Calculated properties

When SrPbZrTiO6 (Pm) is calculated with GGA-PBE, the a is 4.255 angstrom, the lattice parameter b is 4.056 angstrom, the lattice constant c is 8.073 angstrom, the ρ_calc is 6.316 g/cm^3, the mean nearest-neighbour (NN) spacing is 2.062 angstrom and the β angle of the conventional unit cell is 90.03 deg.